{"compound": "ordered VI0.25Br1.75", "space_group": "P3m1", "method": "LDA", "remark": "not the ground state; doubtful: it includes the strain energy of another functional's geometry", "VI2–VBr2 mixing energy (P-3m1 endmembers as reference) [meV atom⁻¹]": 7.169}